Simulation summary

A C atom (in a molecule with no bond to the surface; bonded to 2 H, O and C) of intact adsorbed BuOH on TMS-functionalized α-cristobalite SiO2(101) with 2.4 O-TMS and 2.4 OH per nm² (at a coverage of 0.61/nm²) was studied in PBEsol ΔSCF on r2SCAN+rVV10 geometries (remark: not checked against measurements; one of several forms of this termination), where its core-level C 1s binding-energy shift (relative to C bonded to 2 H, O and C in gaseous BuOH) equals -1.14 eV.